Simulation summary

* Ag3HS2 (R-3m): r²SCAN with independent particles and r²SCAN's gap, at long wavelengths independent-particle birefringence Δn in the long-wavelength limit 0.301, long-wavelength refractive index (IPA) 2.63
* Na₂NiP₂ (sodium nickel phosphide) (Cmcm): r²SCAN with independent particles and r²SCAN's gap, at long wavelengths independent-particle birefringence Δn in the long-wavelength limit 1.853, long-wavelength refractive index (IPA) 3.96
* GaBr₂ (gallium bromide) (Pnna): r²SCAN+rVV10 with independent particles and HSE06's gap, at long wavelengths independent-particle birefringence Δn in the long-wavelength limit 0.040, long-wavelength refractive index (IPA) 2.03
* Sn₅O₂(PO₄)₂ (C2): r²SCAN with independent particles and HSE06's gap, at long wavelengths independent-particle birefringence Δn in the long-wavelength limit 0.102, long-wavelength refractive index (IPA) 2.05
* Nb₂O₂Cl₃F (C2): r²SCAN+rVV10 with independent particles and HSE06's gap, at long wavelengths independent-particle birefringence Δn in the long-wavelength limit 0.449, long-wavelength refractive index (IPA) 2.20
* Sr2Sb2O2S3 (C2/c): r²SCAN+rVV10 with independent particles and HSE06's gap, at long wavelengths independent-particle birefringence Δn in the long-wavelength limit 0.760, long-wavelength refractive index (IPA) 2.67
* SbB3O6 (C2): r²SCAN with independent particles and HSE06's gap, at long wavelengths independent-particle birefringence Δn in the long-wavelength limit 0.154, long-wavelength refractive index (IPA) 1.79
* SnOF₂ (C2/c): r²SCAN+rVV10 with independent particles and HSE06's gap, at long wavelengths independent-particle birefringence Δn in the long-wavelength limit 0.128, long-wavelength refractive index (IPA) 1.66